DFT results

1. SrCa2Mg3 (space group P4/mmm, No. 123): r2SCAN plasma energy 5.13 eV, root mean square (RMS) electron velocity on the Fermi surface 6.41 ×10⁵ m/s, ρλ 12.9 ×10⁻¹⁶ Ω m², ω_p,min 4.98 eV, max. plasma freq. 5.21 eV, resistivity–mean free path product along the best axis 12.5 ×10⁻¹⁶ Ω m²
2. Mg2NbMoO6 (space group R3, No. 146): r²SCAN+U mean net atomic charge of Mg from Bader analysis 1.76 e, mean net atomic charge of Nb from Bader analysis 2.87 e, mean net atomic charge of Mo from Bader analysis 1.99 e, mean net atomic charge of O from Bader analysis -1.40 e